DFT results

a regular Zn-O bond near the interface of amorphous Al2O3 on amorphous InGa3Zn2O8, 1.6 Å into the amorphous InGa3Zn2O8 from interface 1, total charge 0, reaction: Zn-O + H2 → Zn-H + H-O; HISS (remark: one path at one site in one model; not checked against measurements); forward barrier height 0.49 eV; E_a,rev 0.33 eV; ΔE_rxn 0.16 eV
a Si dangling bond (backed by two Ge and one O) near the interface of HfO2/SiO2 on Si0.75Ge0.25(001) strained to Si, 0.4 Å into the Si0.75Ge0.25 from interface 4, the lower (001) face of Si0.75Ge0.25 against SiO2, total charge 0, reaction: Si-H → bare Si + H on a nearby anion; r²SCAN (remark: one path at one site in one model; the same calculation in HSE06 missed its lab check); forward barrier height 2.60 eV
Si dangling bond with two C back-bonds and one N back-bond near the nitridated SiO2/4H-SiC(11-20) interface, 0.6 Å into the 4H-SiC from interface 1, total charge 0, reaction: Si-H + H′2 → Si-H′ + HH′; r²SCAN (remark: one path at one site in one model; an end point may not be fully relaxed; the same calculation in HSE06 missed its lab check); forward barrier height 2.09 eV; E_a,rev 1.77 eV; ΔE_rxn 0.33 eV
Si dangling bond (two O neighbors and one Si neighbor) near the interface between SiO2 and Si0.75Ge0.25(110) pseudomorphically strained to Si, 1.4 Å into the amorphous SiO2 from interface 1, total charge 0, reaction: Si• + NH3 → Si-NH2 + H; HSE (remark: one path at one site in one model; the released atom ends up bonded, not free; an end point may not be fully relaxed; more than one step, with one saddle converged; not checked against measurements); forward barrier height 0.20 eV
Si dangling bond (backed by two Si and one O) near the interface of SiO2 on Si(001) (model 3), 0.7 Å into the Si from interface 2, total charge +1, reaction: Si-H + H on an anion → bare Si + H2; HSE (remark: one path at one site in one model; the H2 is bound to the site; this method missed its lab check); forward barrier height 0.21 eV; E_a,rev 0.06 eV; ΔE_rxn 0.15 eV
a regular Si-O bond near the interface of orthorhombic Hf0.5Zr0.5O2(100) on amorphous SiO2, 0.6 Å into the amorphous SiO2 from interface 1, total charge 0, reaction: Si-O + H2 → Si-H + H-O; r²SCAN+rVV10 (remark: one path at one site in one model; may include a change elsewhere in the stack; not checked against measurements); forward barrier height 2.78 eV; E_a,rev 0.57 eV; ΔE_rxn 2.21 eV
oxygen atom at a regular site near the amorphous SiO2/amorphous InGaZnO4 interface, structural model 2, 2.3 Å into the amorphous InGaZnO4 from interface 1, total charge +1, reaction: O-H → H on another O, sought towards the channel's middle; r²SCAN (remark: one path at one site in one model; not checked against measurements); forward barrier height 1.34 eV; E_a,rev 0.62 eV; ΔE_rxn 0.72 eV
•Al≡N3 center near the Si3N4 interface with polar Al0.25Ga0.75N surfaces, 0.7 Å into the Al0.25Ga0.75N from interface 1, the metal face, (0001), of Al0.25Ga0.75N against Si3N4, total charge 0, reaction: Al-H + H′2 → Al-H′ + HH′; RPBE (remark: one path at one site in one model; more than one step, with one saddle converged; not checked against measurements); forward barrier height 0.95 eV; E_a,rev 0.95 eV
a Si dangling bond (backed by two Si and one O) near the interface of HfO2/SiO2 on Si(001), 0.5 Å into the Si from interface 4, the lower (001) face of Si against SiO2, total charge 0, reaction: Si• + H2 → Si-H + H; r²SCAN+rVV10 (remark: one path at one site in one model; the released atom ends up bonded, not free; the same calculation in HSE06 missed its lab check); forward barrier height 1.02 eV
O vacancy near the amorphous HfO2/amorphous In2O3 interface, 1.6 Å into the amorphous In2O3 from interface 2, total charge +1, reaction: H in the O vacancy → the vacancy + H on a nearby anion; HSE (remark: one path at one site in one model; an end point may not be fully relaxed; not checked against measurements); forward barrier height 0.98 eV
regular Hf-O bonding site near the all-amorphous interface of HfO2 on In3GaZn2O8, 1.7 Å into the amorphous HfO2 from interface 2, total charge 0, reaction: Hf-O + H2 → Hf-H + H-O; r²SCAN+rVV10 (remark: one path at one site in one model; not checked against measurements); forward barrier height 1.13 eV; E_a,rev 0.48 eV; ΔE_rxn 0.65 eV
an N dangling bond (backed by two Si) near the interface of Si2N2O on Si(001), 4.6 Å into the amorphous Si2N2O from interface 1, total charge 0, reaction: N-H → bare N + H on a nearby anion; r²SCAN (remark: one path at one site in one model; not checked against measurements); forward barrier height 2.74 eV; E_a,rev 0.78 eV; ΔE_rxn 1.96 eV
a Si dangling bond (backed by three Si) near the interface of Al2O3 on Si(001), 0.9 Å into the Si from interface 1, the upper (001) face of Si against Al2O3, total charge 0, reaction: Si• + HF → Si-F + H; LC-ωPBE (remark: one path at one site in one model; the start was held apart, and is no minimum; the released atom ends up bonded, not free; more than one step, with one saddle converged; the path dips below its start; not checked against measurements); forward barrier height 0.86 eV
regular Al-O bond near the interface of amorphous Al2O3 on bixbyite In2O3(001), 0.4 Å into the amorphous Al2O3 from interface 1, total charge 0, reaction: Al-O + H2O → Al-OH + H-O; RPBE (remark: one path at one site in one model; the bonds that change differ from those named; not checked against measurements); forward barrier height 1.20 eV; E_a,rev 1.10 eV; ΔE_rxn 0.10 eV
O vacancy near the amorphous HfO2/amorphous InGa3Zn2O8 interface, 2.5 Å into the amorphous InGa3Zn2O8 from interface 1, total charge 0, reaction: the O vacancy + H2 → 2 H on its cations; HISS (remark: one path at one site in one model; not checked against measurements); forward barrier height 1.40 eV; E_a,rev 1.54 eV; ΔE_rxn -0.15 eV
an O vacancy near the interface of Si4O5N2 on Si(001), 0.3 Å into the amorphous Si4O5N2 from interface 1, total charge 0, reaction: Si-Si + HF → Si-F + H-Si; HISS (remark: one path at one site in one model; the reactants have a lower arrangement; not checked against measurements); forward barrier height 0.47 eV; ΔE_rxn -2.62 eV